Formula	Symmetry	Case	Functional	Remark	Result
near-interface trivalent silicon (two Si back bonds, one O back bond), HfO$_2$ on Si(001)	-	0.6 Å into the Si from interface 2, the lower (001) face of Si against HfO2, total charge +1, reaction: Si-H + H on an anion → bare Si + H2	r2SCAN	one path at one site in one model; the reactants have a lower arrangement; the same calculation in HSE06 missed its lab check	IS energy vs. isolated DB⁰ + H$_2$(g) + h⁺ at the Si VBM -1.49 eV
Ge	-	As$_\text{i}$	DD-RSH-CAM	a lower state may be missing; a further charge may be stable; this method missed its lab check	highest stable charge q 1 e; lowest stable charge state q -1 e
otherwise clean Si(001)-2×1, strained by −1.5% in its plane	-	reaction SiH2* → SiH* + H* (decomposition of an adsorbed fragment; the group's H moves to a surface Si atom that is bonded to its site) bridging neighbouring atoms of two dimers in one row (Si and Si), 2.29 nm² cell	transition-state theory on r²SCAN+rVV10	this method missed its lab check on barriers; a spin crossing wasn't calculated; a state with two lone dangling bonds may have a lower, spin-polarized form	log10(k/s⁻¹) at 400 °C 5.7; log10(k/s⁻¹) at 600 °C 7.4; log10(k/s⁻¹) at 800 °C 8.4; log10(k/s⁻¹) at 1000 °C 9.2
amorphous InGaZnO4 (cooled at 3 K/ps)	-	O atom (bonded to 2 In and 1 Ga at 1.85 to 2.13 Å), defect-free, quenched sample 8	HSE06 on r²SCAN geometries	such values missed their lab check; a learned potential made the glass	oxygen-17 quadrupolar coupling C_Q 3.39 MHz
bare amorphous Al2O3	-	Cl atom (bonded to Hf; Cl-Hf 2.35 Å) of intact adsorbed HfCl4, coverage 0.90 per nm²	HSE06 ΔSCF on r²SCAN+rVV10 geometries	its lab check passed, but had no case like this; one small patch, and a learned potential made the glass; at best metastable, as a reacted form is lower	Cl 2p3/2 BE (vs. E$_{vac}$ of the adsorbate-free surface, one-point calibration to experiment) 204.11 eV
amorphous TiO$_2$ surface with an OH density of 4.1 nm⁻²	-	reaction O-H* + MoCl5 → O-MoCl4* + HCl at a full inhibitor layer of bis(dimethylamino)dimethylsilane (bound by SiMe2(NMe2)2 + H* → SiC4H12N* + C2H7N; 2.0 per nm²), lateral cell area 1.46 nm², under 10 Pa of gas	transition-state theory on optB88-vdW//r²SCAN+rVV10	not checked against measurements; one patch of a glass that a learned potential made; with estimated vibrations	log10 of the back-reaction rate constant in s⁻¹ at 400 °C 10.2; log10 of the probability of reaction per gas-surface collision at 400 °C -1.5
FeB-type TiSi	Pnma, No. 62	single-crystalline, (011) top surface, I ∥ [01$\bar{1}$], specularity parameter p = 0 at all surfaces	r²SCAN + a Boltzmann size-effect model	not checked against measurements; its bulk resistivity comes from a calculation that missed its lab check	resistivity of a 5 nm wide square wire at 295 K 81.0 uOhm cm; resistivity of a 10 nm wide square wire at 295 K 50.5 uOhm cm; resistivity of a 20 nm wide square wire at 295 K 35.0 uOhm cm
amorphous In-Ga-Zn oxide (In:Ga:Zn = 1:4:1)	-	O atom (bonded to 1 In and 2 Ga; 2.55 Å from the defect) at an O vacancy holding one H (charge -1; as H on metal; the missing O was bonded to 3 Ga; nearest metals Ga at 1.8 Å, Ga at 2.2 Å, Ga at 2.4 Å, Ga at 2.8 Å and Zn at 3.2 Å)	r2SCAN	not checked against measurements; a learned potential made the glass; it may ionize in a larger cell; metals trap two of the electrons, and in HSE06 such forms are almost never as stable as charge +1; without the cell's charged background, about 0.2 eV higher per unit of positive charge; with the core hole its sign may differ	initial-state O 1s binding energy relative to the average for oxygen in the defect-free film -0.07 eV; O 1s binding energy shift in the initial-state approximation, relative to the same atom without the defect 0.13 eV